First-principles data

1. surface reaction MoBr2* + H* → MoBr* + HBr* on the Si-terminated Mo3Si(110) surface: rev-vdW-DF2 d_TS(Mo-Br), breaking bond 3.82 Å, Br···H distance in the TS geometry (bond making) 1.48 Å, magnitude of the imaginary vibrational wavenumber at the saddle point, slab kept rigid 16 cm^-1, Bader charge on the adsorbate in the transition state (net) -0.01 e, ZPE(TS) − ZPE(reactant state) -0.04 eV
2. surface reaction MoO2Br2(ads) + Zn(ads) → MoO2Br(ads) + ZnBr(ads) on Mo(110) bearing 14.3 preadsorbed Zn per nm², surface cell area 1.12 nm²: rev-vdW-DF2 (remark: the barrier may be too low, as DFT didn't follow the whole path; DFT didn't follow the whole path) d_TS(Mo-Br), breaking bond 2.50 Å, Br···Zn distance in the TS geometry (bond making) 3.47 Å, magnitude of the imaginary vibrational wavenumber at the saddle point, slab kept rigid 24 cm^-1, Bader charge on the adsorbate in the transition state (net) -0.70 e, ZPE(TS) − ZPE(reactant state) -0.01 eV
3. splitting of surface-bound MoO2(NH3)Br2 into surface-bound MoO2(NH3)Br and one bromine adatom on the (001) face of beta-Mo2N terminated by molybdenum and nitrogen: rev-vdW-DF2 (remark: further bonds break past the saddle) d_TS(Mo-Br), breaking bond 2.92 Å, magnitude of the imaginary vibrational wavenumber at the saddle point, slab kept rigid 46 cm^-1, Bader charge on the adsorbate in the transition state (net) -1.49 e, ZPE(TS) − ZPE(reactant state) -0.02 eV
4. the reaction MoBr* → Mo* + Br* on Si-terminated Mo5Si3(110): rev-vdW-DF2 (remark: the barrier may be too low, as DFT didn't follow the whole path) d_TS(Mo-Br), breaking bond 3.49 Å, magnitude of the imaginary vibrational wavenumber at the saddle point, slab kept rigid 28 cm^-1, Bader charge on the adsorbate in the transition state (net) -0.48 e, ZPE(TS) − ZPE(reactant state) -0.01 eV